Calculated properties

Formula  Symmetry  System  Theory  Remark  Result  measured
Ca2VO3  Immm  -  PBEsol  -  net magnetization 0.0 μ_B/atom  -
C2TiV  R-3m, No. 166  -  r2SCAN  -  electron-phonon resistivity at 300 K 28 micro-ohm cm  -
Hf3Si2  P4/mbm, No. 127  biaxially strained by -1% in the (110) plane  OFR2  -  volume 17 Å3/atom  -
trititanium tetranitride (Ti3N4)  R-3m, No. 166  at the lattice parameters of Zr3N4  PET-OMAD-S (machine-learned potential)  without LO-TO splitting  ω_max(Γ) 542 cm⁻¹  -
CsH2NaPd  R3m, No. 160  -  PBEsol  -  volume 25 Å3/atom  -
copper aluminium ditelluride (CuAlTe2)  R3m, No. 160  -  r2SCAN-L  -  computed bandgap 0.0 eV  CuAlTe2 (I-42d): band gap 2.06 eV
Cs2I4Se  I4/mmm, No. 139  biaxially strained by -3% in the (001) plane  r2SCAN  -  ΔE vs. the undeformed cell 4.292 meV per atom; mean in-plane stress σ_∥ (positive = tensile) -0.477 GPa  -
Ca2Ni2Rh  Immm, No. 71  -  PBEsol  -  enthalpy of formation -0.2 eV per atom  -